First-principles data

UPtGa5 in P4/mmm by TM (remark: not the ground state) => electronic DOS in a window of about ±0.2 eV centered on the Fermi energy 0.715 states/eV per atom, spin polarization near the Fermi level 43.92 %